Calculated properties

| crystal | case | method | remark | ²⁷Al Fermi contact coupling A_iso [MHz] | b(²⁷Al) = (A∥ − A_iso)/2 [MHz] |
|---|---|---|---|---|---|
| 2H-aluminum nitride | vacancy–Mg complex (VN–MgAl), charge -1, spin 1/2, about Cs symmetry, nucleus: Al with 4 N at 1.88 to 1.89 Å, 3.04 Å from the atom with the most spin | DD-PBE0 on HSE06 geometries | the isotropic part lacks core polarization | 17.7 | 1.45 |